Relaxed structures from a DFT study of ZnTe (F-43m); in tension along [100]

They can include metastable forms, forms that only their symmetry keeps from distorting, and reference structures, such as a clean host or a free molecule. Many lattices were held, and may come from another functional.

The crystal (ZnTe), relaxed in r2SCAN with its tensile strain held at 1% and its other strains free:
{"group": "I-4m2", "cell": {"a": 4.309, "c": 6.177}, "sites": [["Te", "2d", 0, 0.5, 0.75], ["Zn", "2a", 0, 0, 0]]}

The crystal (ZnTe), relaxed in r2SCAN with its tensile strain held at 2.5% and its other strains free:
{"group": "I-4m2", "cell": {"a": 4.287, "c": 6.269}, "sites": [["Te", "2d", 0, 0.5, 0.75], ["Zn", "2a", 0, 0, 0]]}

The crystal (ZnTe), relaxed in r2SCAN with its tensile strain held at 5% and its other strains free:
{"group": "I-4m2", "cell": {"a": 4.253, "c": 6.422}, "sites": [["Te", "2d", 0, 0.5, 0.75], ["Zn", "2a", 0, 0, 0]]}

The crystal (ZnTe), relaxed in r2SCAN with its tensile strain held at 7.5% and its other strains free:
{"group": "I-4m2", "cell": {"a": 4.222, "c": 6.575}, "sites": [["Te", "2d", 0, 0.5, 0.75], ["Zn", "2a", 0, 0, 0]]}

The crystal (ZnTe), relaxed in r2SCAN with its tensile strain held at 10% and its other strains free:
{"group": "I-4m2", "cell": {"a": 4.194, "c": 6.728}, "sites": [["Te", "2d", 0, 0.5, 0.75], ["Zn", "2a", 0, 0, 0]]}

The crystal (ZnTe), relaxed in r2SCAN with its tensile strain held at 12.5% and its other strains free:
{"group": "I-4m2", "cell": {"a": 4.168, "c": 6.88}, "sites": [["Te", "2d", 0, 0.5, 0.75], ["Zn", "2a", 0, 0, 0]]}

The crystal (ZnTe), relaxed in r2SCAN with its tensile strain held at 15% and its other strains free:
{"group": "I-4m2", "cell": {"a": 4.145, "c": 7.033}, "sites": [["Te", "2d", 0, 0.5, 0.75], ["Zn", "2a", 0, 0, 0]]}

The crystal (ZnTe), relaxed in r2SCAN with its tensile strain held at 17.5% and its other strains free:
{"group": "I-4m2", "cell": {"a": 4.126, "c": 7.186}, "sites": [["Te", "2d", 0, 0.5, 0.75], ["Zn", "2a", 0, 0, 0]]}

The crystal (ZnTe), relaxed in r2SCAN with its tensile strain held at 20% and its other strains free:
{"group": "I-4m2", "cell": {"a": 4.107, "c": 7.339}, "sites": [["Te", "2d", 0, 0.5, 0.75], ["Zn", "2a", 0, 0, 0]]}

The crystal (ZnTe), relaxed in r2SCAN with its tensile strain held at 22.5% and its other strains free:
{"group": "I-4m2", "cell": {"a": 4.092, "c": 7.492}, "sites": [["Te", "2d", 0, 0.5, 0.75], ["Zn", "2a", 0, 0, 0]]}

The crystal (ZnTe), relaxed in r2SCAN with its tensile strain held at 25% and its other strains free:
{"group": "I-4m2", "cell": {"a": 4.079, "c": 7.645}, "sites": [["Te", "2d", 0, 0.5, 0.75], ["Zn", "2a", 0, 0, 0]]}

The crystal (ZnTe), relaxed in r2SCAN with its tensile strain held at 27.5% and its other strains free:
{"group": "I-4m2", "cell": {"a": 4.067, "c": 7.798}, "sites": [["Te", "2d", 0, 0.5, 0.75], ["Zn", "2a", 0, 0, 0]]}

The crystal (ZnTe), relaxed in r2SCAN with its tensile strain held at 30% and its other strains free:
{"group": "I-4m2", "cell": {"a": 4.057, "c": 7.951}, "sites": [["Te", "2d", 0, 0.5, 0.75], ["Zn", "2a", 0, 0, 0]]}

The crystal (ZnTe), relaxed in r2SCAN with its tensile strain held at 32.5% and its other strains free:
{"group": "I-4m2", "cell": {"a": 4.048, "c": 8.104}, "sites": [["Te", "2d", 0, 0.5, 0.75], ["Zn", "2a", 0, 0, 0]]}

The crystal (ZnTe), relaxed in r2SCAN with its tensile strain held at 35% and its other strains free:
{"group": "I-4m2", "cell": {"a": 4.04, "c": 8.257}, "sites": [["Te", "2d", 0, 0.5, 0.75], ["Zn", "2a", 0, 0, 0]]}

The crystal (ZnTe), relaxed in r2SCAN with its tensile strain held at 37.5% and its other strains free:
{"group": "I-4m2", "cell": {"a": 4.032, "c": 8.409}, "sites": [["Te", "2d", 0, 0.5, 0.75], ["Zn", "2a", 0, 0, 0]]}

The crystal (ZnTe), relaxed in r2SCAN with its tensile strain held at 40% and its other strains free:
{"group": "I-4m2", "cell": {"a": 4.021, "c": 8.562}, "sites": [["Te", "2d", 0, 0.5, 0.75], ["Zn", "2a", 0, 0, 0]]}

The crystal (ZnTe), relaxed in r2SCAN with its tensile strain held at 45% and its other strains free:
{"group": "I-4m2", "cell": {"a": 3.962, "c": 8.868}, "sites": [["Te", "2d", 0, 0.5, 0.75], ["Zn", "2a", 0, 0, 0]]}

The crystal (ZnTe), relaxed in r2SCAN with its tensile strain held at 47.5% and its other strains free:
{"group": "I-4m2", "cell": {"a": 3.913, "c": 9.021}, "sites": [["Te", "2d", 0, 0.5, 0.75], ["Zn", "2a", 0, 0, 0]]}

The crystal (ZnTe), relaxed in r2SCAN with its tensile strain held at 42.5% and its other strains free:
{"group": "I-4m2", "cell": {"a": 3.995, "c": 8.715}, "sites": [["Te", "2d", 0, 0.5, 0.75], ["Zn", "2a", 0, 0, 0]]}

The crystal (ZnTe), relaxed in PBEsol with its tensile strain held at 1% and its other strains free:
{"group": "I-4m2", "cell": {"a": 4.277, "c": 6.13}, "sites": [["Te", "2d", 0, 0.5, 0.75], ["Zn", "2a", 0, 0, 0]]}

The crystal (ZnTe), relaxed in PBEsol with its tensile strain held at 2.5% and its other strains free:
{"group": "I-4m2", "cell": {"a": 4.254, "c": 6.221}, "sites": [["Te", "2d", 0, 0.5, 0.75], ["Zn", "2a", 0, 0, 0]]}

The crystal (ZnTe), relaxed in PBEsol with its tensile strain held at 5% and its other strains free:
{"group": "I-4m2", "cell": {"a": 4.219, "c": 6.372}, "sites": [["Te", "2d", 0, 0.5, 0.75], ["Zn", "2a", 0, 0, 0]]}

The crystal (ZnTe), relaxed in PBEsol with its tensile strain held at 7.5% and its other strains free:
{"group": "I-4m2", "cell": {"a": 4.187, "c": 6.524}, "sites": [["Te", "2d", 0, 0.5, 0.75], ["Zn", "2a", 0, 0, 0]]}

The crystal (ZnTe), relaxed in PBEsol with its tensile strain held at 10% and its other strains free:
{"group": "I-4m2", "cell": {"a": 4.158, "c": 6.676}, "sites": [["Te", "2d", 0, 0.5, 0.75], ["Zn", "2a", 0, 0, 0]]}

The crystal (ZnTe), relaxed in PBEsol with its tensile strain held at 12.5% and its other strains free:
{"group": "I-4m2", "cell": {"a": 4.131, "c": 6.828}, "sites": [["Te", "2d", 0, 0.5, 0.75], ["Zn", "2a", 0, 0, 0]]}

The crystal (ZnTe), relaxed in PBEsol with its tensile strain held at 15% and its other strains free:
{"group": "I-4m2", "cell": {"a": 4.107, "c": 6.979}, "sites": [["Te", "2d", 0, 0.5, 0.75], ["Zn", "2a", 0, 0, 0]]}

The crystal (ZnTe), relaxed in PBEsol with its tensile strain held at 17.5% and its other strains free:
{"group": "I-4m2", "cell": {"a": 4.085, "c": 7.131}, "sites": [["Te", "2d", 0, 0.5, 0.75], ["Zn", "2a", 0, 0, 0]]}

The crystal (ZnTe), relaxed in PBEsol with its tensile strain held at 20% and its other strains free:
{"group": "I-4m2", "cell": {"a": 4.065, "c": 7.283}, "sites": [["Te", "2d", 0, 0.5, 0.75], ["Zn", "2a", 0, 0, 0]]}

The crystal (ZnTe), relaxed in PBEsol with its tensile strain held at 22.5% and its other strains free:
{"group": "I-4m2", "cell": {"a": 4.048, "c": 7.435}, "sites": [["Te", "2d", 0, 0.5, 0.75], ["Zn", "2a", 0, 0, 0]]}

The crystal (ZnTe), relaxed in PBEsol with its tensile strain held at 25% and its other strains free:
{"group": "I-4m2", "cell": {"a": 4.032, "c": 7.586}, "sites": [["Te", "2d", 0, 0.5, 0.75], ["Zn", "2a", 0, 0, 0]]}

The crystal (ZnTe), relaxed in PBEsol with its tensile strain held at 27.5% and its other strains free:
{"group": "I-4m2", "cell": {"a": 4.018, "c": 7.738}, "sites": [["Te", "2d", 0, 0.5, 0.75], ["Zn", "2a", 0, 0, 0]]}

The crystal (ZnTe), relaxed in PBEsol with its tensile strain held at 30% and its other strains free:
{"group": "I-4m2", "cell": {"a": 4.005, "c": 7.89}, "sites": [["Te", "2d", 0, 0.5, 0.75], ["Zn", "2a", 0, 0, 0]]}

The crystal (ZnTe), relaxed in PBEsol with its tensile strain held at 32.5% and its other strains free:
{"group": "I-4m2", "cell": {"a": 3.991, "c": 8.041}, "sites": [["Te", "2d", 0, 0.5, 0.75], ["Zn", "2a", 0, 0, 0]]}

The crystal (ZnTe), relaxed in PBEsol with its tensile strain held at 35% and its other strains free:
{"group": "I-4m2", "cell": {"a": 3.973, "c": 8.193}, "sites": [["Te", "2d", 0, 0.5, 0.75], ["Zn", "2a", 0, 0, 0]]}

The crystal (ZnTe), relaxed in PBEsol with its tensile strain held at 40% and its other strains free:
{"group": "I-4m2", "cell": {"a": 3.901, "c": 8.497}, "sites": [["Te", "2d", 0, 0.5, 0.75], ["Zn", "2a", 0, 0, 0]]}

The crystal (ZnTe), relaxed in PBEsol with its tensile strain held at 42.5% and its other strains free:
{"group": "I-4m2", "cell": {"a": 3.845, "c": 8.648}, "sites": [["Te", "2d", 0, 0.5, 0.75], ["Zn", "2a", 0, 0, 0]]}

The crystal (ZnTe), relaxed in PBEsol with its tensile strain held at 37.5% and its other strains free:
{"group": "I-4m2", "cell": {"a": 3.944, "c": 8.345}, "sites": [["Te", "2d", 0, 0.5, 0.75], ["Zn", "2a", 0, 0, 0]]}

The crystal (ZnTe), relaxed in RPBE with its tensile strain held at 1% and its other strains free:
{"group": "I-4m2", "cell": {"a": 4.418, "c": 6.328}, "sites": [["Te", "2d", 0, 0.5, 0.75], ["Zn", "2a", 0, 0, 0]]}

The crystal (ZnTe), relaxed in RPBE with its tensile strain held at 2.5% and its other strains free:
{"group": "I-4m2", "cell": {"a": 4.396, "c": 6.422}, "sites": [["Te", "2d", 0, 0.5, 0.75], ["Zn", "2a", 0, 0, 0]]}

The crystal (ZnTe), relaxed in RPBE with its tensile strain held at 5% and its other strains free:
{"group": "I-4m2", "cell": {"a": 4.362, "c": 6.579}, "sites": [["Te", "2d", 0, 0.5, 0.75], ["Zn", "2a", 0, 0, 0]]}

The crystal (ZnTe), relaxed in RPBE with its tensile strain held at 7.5% and its other strains free:
{"group": "I-4m2", "cell": {"a": 4.333, "c": 6.736}, "sites": [["Te", "2d", 0, 0.5, 0.75], ["Zn", "2a", 0, 0, 0]]}

The crystal (ZnTe), relaxed in RPBE with its tensile strain held at 10% and its other strains free:
{"group": "I-4m2", "cell": {"a": 4.306, "c": 6.892}, "sites": [["Te", "2d", 0, 0.5, 0.75], ["Zn", "2a", 0, 0, 0]]}

The crystal (ZnTe), relaxed in RPBE with its tensile strain held at 12.5% and its other strains free:
{"group": "I-4m2", "cell": {"a": 4.282, "c": 7.049}, "sites": [["Te", "2d", 0, 0.5, 0.75], ["Zn", "2a", 0, 0, 0]]}

The crystal (ZnTe), relaxed in RPBE with its tensile strain held at 15% and its other strains free:
{"group": "I-4m2", "cell": {"a": 4.26, "c": 7.206}, "sites": [["Te", "2d", 0, 0.5, 0.75], ["Zn", "2a", 0, 0, 0]]}

The crystal (ZnTe), relaxed in RPBE with its tensile strain held at 17.5% and its other strains free:
{"group": "I-4m2", "cell": {"a": 4.24, "c": 7.362}, "sites": [["Te", "2d", 0, 0.5, 0.75], ["Zn", "2a", 0, 0, 0]]}

The crystal (ZnTe), relaxed in RPBE with its tensile strain held at 20% and its other strains free:
{"group": "I-4m2", "cell": {"a": 4.225, "c": 7.519}, "sites": [["Te", "2d", 0, 0.5, 0.75], ["Zn", "2a", 0, 0, 0]]}

The crystal (ZnTe), relaxed in RPBE with its tensile strain held at 22.5% and its other strains free:
{"group": "I-4m2", "cell": {"a": 4.21, "c": 7.676}, "sites": [["Te", "2d", 0, 0.5, 0.75], ["Zn", "2a", 0, 0, 0]]}

The crystal (ZnTe), relaxed in RPBE with its tensile strain held at 25% and its other strains free:
{"group": "I-4m2", "cell": {"a": 4.199, "c": 7.832}, "sites": [["Te", "2d", 0, 0.5, 0.75], ["Zn", "2a", 0, 0, 0]]}

The crystal (ZnTe), relaxed in RPBE with its tensile strain held at 27.5% and its other strains free:
{"group": "I-4m2", "cell": {"a": 4.189, "c": 7.989}, "sites": [["Te", "2d", 0, 0.5, 0.75], ["Zn", "2a", 0, 0, 0]]}

The crystal (ZnTe), relaxed in RPBE with its tensile strain held at 30% and its other strains free:
{"group": "I-4m2", "cell": {"a": 4.18, "c": 8.146}, "sites": [["Te", "2d", 0, 0.5, 0.75], ["Zn", "2a", 0, 0, 0]]}

The crystal (ZnTe), relaxed in RPBE with its tensile strain held at 32.5% and its other strains free:
{"group": "I-4m2", "cell": {"a": 4.172, "c": 8.302}, "sites": [["Te", "2d", 0, 0.5, 0.75], ["Zn", "2a", 0, 0, 0]]}

The crystal (ZnTe), relaxed in RPBE with its tensile strain held at 35% and its other strains free:
{"group": "I-4m2", "cell": {"a": 4.166, "c": 8.459}, "sites": [["Te", "2d", 0, 0.5, 0.75], ["Zn", "2a", 0, 0, 0]]}

The crystal (ZnTe), relaxed in RPBE with its tensile strain held at 37.5% and its other strains free:
{"group": "I-4m2", "cell": {"a": 4.158, "c": 8.615}, "sites": [["Te", "2d", 0, 0.5, 0.75], ["Zn", "2a", 0, 0, 0]]}

The crystal (ZnTe), relaxed in RPBE with its tensile strain held at 42.5% and its other strains free:
{"group": "I-4m2", "cell": {"a": 4.127, "c": 8.929}, "sites": [["Te", "2d", 0, 0.5, 0.75], ["Zn", "2a", 0, 0, 0]]}

The crystal (ZnTe), relaxed in RPBE with its tensile strain held at 45% and its other strains free:
{"group": "I-4m2", "cell": {"a": 4.084, "c": 9.085}, "sites": [["Te", "2d", 0, 0.5, 0.75], ["Zn", "2a", 0, 0, 0]]}

The crystal (ZnTe), relaxed in RPBE with its tensile strain held at 40% and its other strains free:
{"group": "I-4m2", "cell": {"a": 4.142, "c": 8.772}, "sites": [["Te", "2d", 0, 0.5, 0.75], ["Zn", "2a", 0, 0, 0]]}
